Calculated properties

According to r2SCAN meta-GGA, N solutes at the symmetric Σ11 (113)[11̄0] tilt boundary in fcc Cu (at interstitial sites, 4.72 atoms nm⁻² of solute) has a nearest-neighbour N–Cu spacing (minimum) of 1.95 angstrom, a QTAIM (Bader) atomic charge of the N solute of -1.22 e and an expansion normal to the boundary relative to the clean boundary of 0.16 angstrom.
At the ωB97M-V//ωB97X-D3(BJ) level, the gas-phase dissociative electron attachment e⁻ + ZnCp2 → ZnCp + Cp⁻ (remark: not checked against measurements) shows a thermodynamic energy threshold E_thr at 0 K of 0.72 eV.